DFT results

[DFT-PBEsol] intermetallic WCo5 [P-62m]: ΔEf = -0.01 eV per atom